DFT results

## Nb12WO33 in #5
r2SCAN results
remark: signs depend on the cell's orientation
e14 coefficient: -0.05 C m⁻²
e16 coefficient: -0.07 C m⁻²
e21 coefficient: 0.27 C m⁻²
e22 coefficient: -1.50 C m⁻²
e23 coefficient: 0.11 C m⁻²
e25 coefficient: -0.14 C m⁻²

## SrNi(SO4)2 in #148
r2SCAN+U results
u_rms,∥c(O, 298 K): 0.104 angstrom
root mean square atomic displacement (O, ⊥ c, 298 K): 0.092 angstrom